First-principles data

formula  space group  case  method  remark  volume per atom [Å³/atom]
Pd4InGaAl4  C2/m  -1% [001] uniaxial strain  DFT-HSE06  -  16.7
MgLa2TlN  P4/mmm  -  optPBE-vdW  -  24.3
Ba2Y2AsP  Imma  -  PET-OMAD-S (machine-learned potential)  -  35.4
Cd2HgS2Te  Imm2  -  HISS  -  28.0
niobium diphosphide  C2/m  +0.5% (001) biaxial strain  r2SCAN+D3(BJ)  -  15.9
Pd4CuAl3  P4/mmm  -  PET-MAD-S 1.6 (machine-learned potential)  -  13.9
Nb3Se2  R-3m  -  DFT-PBEsol  -  18.1
YCuAl2  Cmcm  -  SevenNet-l3i5 (machine-learned potential)  doubtful: it relaxed to a cell whose proportions differ from the given one's by over 8%  18.4